beta-CuCNS (R3m), In substituting for Cu, 1 in 8 | r²SCAN+SOC | ΔE_sub 0.82 eV